DFT results

compound, space group, system, method, remark, result
amorphous oxide with a metal composition of In:Ga:Zn = 5:1:6, -, "In atom (bonded to 5 O at 2.02 to 2.55 Å), pristine structure from quench run 6", r2SCAN with semicore states, "such values missed their lab check, which had only other elements; a learned potential made the glass", quadrupole coupling constant C_Q of ¹¹⁵In -445 MHz
amorphous indium gallium oxide with an atomic In:Ga ratio of 1:2, -, "O atom (bonded to 1 In and 2 Ga at 1.84 to 2.16 Å) (the higher in coupling of 2 such), pristine structure from quench run 5", r2SCAN with semicore states, such values missed their lab check; a learned potential made the glass, electric quadrupole coupling constant C_Q of the O-17 nucleus 6.07 MHz
atomic O adsorbed on Ru(10-15) precovered with 0.6 cymene per nm², -, "1.69 nm² cell, cymene: p-cymene", rev-vdW-DF2, the search may have missed a lower arrangement of the layer, "total net Bader charge summed over the adsorbate atoms -0.83 e; work function change upon adsorption, ΔΦ 0.18 eV; ω_max of the adsorbate (harmonic) 545 cm^-1"
gaseous Zn4(C5H9O2)4(Et)4 in the saturated vapor over solid Zn4(C5H9O2)4(Et)4 (C5H9O2 has SMILES [O-]CC1CCCO1), -, "I41/a phase, molecular solid, 2 formula units in each primitive cell", PBE0-D4//rev-vdW-DF2, "the same calculation in rev-vdW-DF2 missed its lab check on differences between like compounds; melting and decomposition are ignored; this method overstates metal-organics' vapor pressures, on average over tenfold", molar fraction at a saturation vapour pressure of 1 Torr 0.94
"zinc-blende-type GaN alloyed with Zn and Mo at cation fractions of 25% and 8.33%, respectively", -, "stress-free, Ga32Zn12Mo4N48 SQS supercell, one configuration", r2SCAN+rVV10, not checked against measurements, lattice parameter a 4.535 Å
GaN, -, "Mn-for-Ga substitution neighboring a Zn-for-Ga substitution, charge 0, spin 3/2, about Cs symmetry, nucleus: Zn with 4 N at 2.00 to 2.13 Å, part of the defect, 3.2 Å from the atom with the most spin", HSE06, the isotropic part lacks core polarization, a_iso(⁶⁷Zn) 3.83 MHz; ⁶⁷Zn anisotropic hyperfine constant b (A∥ = a + 2b) -0.07 MHz
O-vacancy defect near the interface of an amorphous Hf0.5Zr0.5O2 film on amorphous SiO2, -, "1.9 Å into the amorphous SiO2 from interface 1, total charge 0, reaction: Si-Si + H2 → Si-H + H-Si", RPBE + transition-state theory with a kT/h prefactor, one path at one site in one model; may include a change elsewhere in the stack; not checked against measurements, "log10 of the forward rate constant (s⁻¹) from the ZPE-corrected barrier at 125 °C -20.2; log10 of the forward rate constant (s⁻¹) from the ZPE-corrected barrier at 400 °C -6.4; log10 k_−1 (k_−1 in s⁻¹, reverse step, ZPE-corrected) at 125 °C -8.2; log10 k_−1 (k_−1 in s⁻¹, reverse step, ZPE-corrected) at 400 °C 0.7"
Al(C2H5)F on the mixed aluminum/ruthenium-terminated RuAl (110) surface, -, -, rev-vdW-DF2, this method missed its lab check, formation energy w.r.t. Al(s) + CH4(g) + HF(g) + H2(g) -1.64 eV
Aurivillius-phase SrBi2Ta2O9, Cmc21, Ca-for-Bi substitution, DD-RSH-CAM, -, "minimum Ca–O interatomic distance in charge state +1 2.25 Å; distance of the Ca atom from the lattice site, charge +1 0.47 Å; minimum Ca–O interatomic distance in charge state -1 2.30 Å; distance of the Ca atom from the lattice site, charge -1 0.05 Å"
bare Ti(0001) slab, -, "surface Ti atom (bonded to H and 9 Ti, and to N of the adsorbate; 0.1 Å above the adsorbate-free surface's top heavy atom) beside the adsorbed product of the step N2H4 → NHNH2* + H* (N2H4 dissociates at a bond to H), surface coverage 0.84 nm⁻²", r2SCAN on r2SCAN+rVV10 geometries, the product may have lower forms, "Ti Bader charge (ground state) 0.60 e; final-state partial charge on Ti from Bader analysis, including the charge of the core hole -0.23 e"
free-standing (011) slab of polar orthorhombic (Pca21) Hf0.5Zr0.5O2 with 8 cation layers, -, "c is the polar axis, cation planes alternate between Hf and Zr, top and bottom surfaces each carry 3 excess O as peroxide per cell (37 Å²)", r2SCAN+rVV10, not checked against measurements, mean bond length of peroxide O bound to 3 cations (at the polarization's positive face) 2.22 Å; mean Bader charge of peroxide O bound to 3 cations (at the polarization's positive face) -0.78 e
"aqueous cleavage of the In-O bond of In(OH)2(H2O)-OZn(OH)(H2O)2 (a cluster model of an oxide of In, Ga, Zn or Sn, such as IGZO or ITO) by H2O2 (keeping its O-O bond)", -, "1 M etchant, 3 more waters treated explicitly, bond from the metal to the incoming group forms first", PBE0-D3(BJ)/SMD//B3LYP-D4, "this method missed its lab check; the change with temperature is unreliable; the metal has fewer neighbors than in many solids, so may react far more easily than its film; the metal may hold too few waters; ωB97M-V's barriers on metals are below measured ones; forms with a further bridge, which can be much lower, were left out", per-bond log10 TST rate (rate in s⁻¹) for 1 M etchant at T = 80 °C 7.2